Computed values

According to rMS-RPBEl, trigonal Al<sub>6</sub>As<sub>5</sub>N [P31m] has a theoretical band gap of 1.2 eV.
At the PBE0 level, monoclinic Ag<sub>3</sub>In<sub>2</sub>GaTe<sub>6</sub> [C2] shows a theoretical band gap of 1.2 eV.
According to HSE06, KCu2As2 [I4/mmm] has a theoretical band gap of 0.0 eV.
According to r2SCAN0, tetragonal AgCuCdSnTe<sub>4</sub> [I-4] has a theoretical band gap of 1.5 eV.
According to HSE06, orthorhombic Ca<sub>2</sub>RuIrGaSi [Pmm2] (+2.25% shear strain between [010] and [100]) has a theoretical band gap of 0.0 eV.
At the MS-PBEl level, orthorhombic InBiO<sub>4</sub> [Cmcm] shows a theoretical band gap of 0.4 eV.
According to DD-RSH-CAM, tetragonal NaCa<sub>2</sub>PO [P4/mmm] has a theoretical band gap of 2.0 eV.
According to HSE06, orthorhombic ordered ZrMoAl<sub>0.75</sub>Ga<sub>0.25</sub> [Amm2] (+2.4% biaxial strain in the (001) plane) has a theoretical band gap of 0.0 eV.
According to r2SCAN, trigonal ordered Mg<sub>0.5</sub>Zn<sub>0.5</sub>O [P3m1] has a theoretical band gap of 2.3 eV. As measured, Mg0.5Zn0.5O (alloy) has a band gap of 4.5 eV (film, metastable solid solution).
According to MS-B86bl, cubic TaRuAs [F-43m] (on the lattice of VRuAs) has a theoretical band gap of 0.5 eV.
At the RS-DDH level, HgGaF4 [P-1] shows a theoretical band gap of 4.3 eV.
According to r2SCAN, tetragonal NiAu<sub>4</sub>Cd [P4/mmm] has a theoretical band gap of 0.0 eV.